Within DFT-r2SCAN, monoclinic Sn$_3$S$_2$Se [C2/m] (C2/m ordering) (remark: doubtful: it includes the strain energy of another functional's geometry) is found to have a formation energy of -0.4 eV/atom.
monoclinic CaCo$_3$Ge$_4$O$_{12}$ [C2] was studied in PBE+U, where its lattice constant a equals 10.10 Å, its lattice constant b equals 9.144 Å, its lattice constant c equals 5.403 Å and its β of the conventional cell equals 104.3 °.
Within revPBE, ZrHfSiGe [Pm] is found to have a density of states within about 0.2 eV of the Fermi level of 0.215 states/eV per atom.
Within DFT-PBEsol, orthorhombic ordered Mg$_{0.4}$Zn$_{0.6}$O [Imm2] (remark: without LO-TO splitting) is found to have a highest zone-center phonon frequency of 577 cm-1.